[MACE-MPA-0 (machine-learned potential)] Pd4AuAgSn4 in Pm: bulk modulus = 90 GPa
[r²SCAN+rVV10] MnP-type molybdenum monoarsenide, +1.5% strain along [010], no Poisson relaxation: density of states within about 0.2 eV of the Fermi level = 0.537 states/eV per atom, energy relative to the unstrained cell = 2.975 meV/atom, uniaxial stress, positive in tension = 3.637 GPa
[vdW-DF-cx] FePd (iron palladium) in No. 166: magnetic moment = 1.55 μB/atom [expt.: FePd (disordered fcc, Fm-3m): saturation moment per atom 1.5 μB (298 K, atomically disordered)]
[DFT (PBEsol)] BaBiSe2F in No. 129: electron effective mass = 0.14 m_e
[hybrid DFT (HSE06)] InAl3AsSb3 in P3m1, on the lattice of GaAl3AsSb3: calculated smallest direct gap = 1.103 eV
[MACE-MPA-0 (machine-learned potential)] FePt3 in No. 166, fixed MoPt3 cell: bulk modulus = 197 GPa
[PET-OMAD-S (machine-learned potential)] Al2B2N3As in No. 160: lowest optical phonon at the zone centre (negative if imaginary) = 117.2 cm⁻¹
[PBEsol+DMFT] PdGeS4 in P2/m: largest lasting moment of a d shell in the paramagnet = 0.000 μB, largest instantaneous moment of a d shell = 0.994 μB
[DFT (r2SCAN)] Ag4Au5Cu in P2/m: bulk modulus = 127 GPa
[PBEsol+SOC] Gd2NiAl4Si2 in No. 139: density of states within about 0.2 eV of the Fermi level = 0.410 states/eV per atom, largest spin moment on one atom = 6.754 μB, largest orbital moment on one atom, in size = 0.062 μB
[r²SCAN+D3(BJ)] ordered In0.5Ga0.5S0.25Te0.75 in No. 156: calculated smallest direct gap = 0.653 eV
[DFT (r2SCAN)] CrW3C2N2 in No. 156: density = 13.95 g/cm³, mean distance to the nearest neighbour = 2.125 Å, lattice constant a = 2.834 Å, lattice constant c = 11.22 Å, mean distance from the W site to its 6 nearest neighbours = 2.185 Å
[DFT (r2SCAN)] TaMoN in No. 129, +2% strain along [001], no Poisson relaxation: mean distance to the nearest neighbour = 2.213 Å, shortest distance from N to its first shell of neighbours = 2.206 Å, longest distance from N to its first shell of neighbours = 2.321 Å
[HSEsol] chalcopyrite zinc tin diarsenide: calculated band gap = 0.59 eV [expt.: band gap 0.7 eV]
[GW (G₀W₀@r²SCAN)] C5H4P2O3Se2 in P-1, at 2 GPa: calculated smallest direct gap = 3.157 eV
[evGW0@r²SCAN] SrNiSeO6 in P312, on the lattice of SrNiTeO6: calculated band gap = 2.98 eV
[hybrid DFT (HSE06)] La2Ag3Pd in No. 25, fixed La2Ag3Ni cell: density of states within about 0.2 eV of the Fermi level = 0.596 states/eV per atom
[DFT (r2SCAN)] La3Al15Ge5O37 in Cc (remark: doubtful: the cell isn't fully relaxed): electron effective mass = 0.50 m_e
[DFT (r2SCAN)] La2IrO5 in I4/m, +0.8% biaxial strain in the (100) plane: volume = 14.9 Å³/atom
[DFT (PBEsol)] ScCr2Ge2 in No. 139, biaxially strained by -1.5% in the (001) plane, cell otherwise fixed: density of states within about 0.2 eV of the Fermi level = 0.521 states/eV per atom, largest spin moment on one atom = 1.727 μB, energy relative to the unstrained cell = 5.684 meV/atom, mean in-plane stress, positive in tension = -3.839 GPa
[RPA@r²SCAN] Nb2WRu4Co in C2/m: formation energy = -0.03 eV/atom
[DFT (LDA)] Zn2In2GaGe in P-1, P-1 order with 33% unlike pairs: calculated band gap = 0.00 eV
[rVV10] MnC18N5H16O4 in No. 2, +1.5% strain applied along the [001] axis (remark: doubtful: the cell isn't fully relaxed; without LO-TO splitting): highest zone-center phonon = 3121 cm-1
[DFT (PBEsol)] CrFe2Ni5 in No. 139 (remark: doubtful): density of states within about 0.2 eV of the Fermi level = 0.876 states/eV per atom, spin polarisation near the Fermi level = -62.86 %, shear modulus (Hill average) = 110.5 GPa, Young's modulus (Hill average) = 282.6 GPa, elastic constant C11 = 378.3 GPa, elastic constant C12 = 77.36 GPa